gaseous ZnCpEt, name: (cyclopentadienyl)(ethyl)zinc
functional: ωB97M-V//ωB97X-D3(BJ)
energy of the rearranged cation relative to the cation at the neutral geometry: -0.38 eV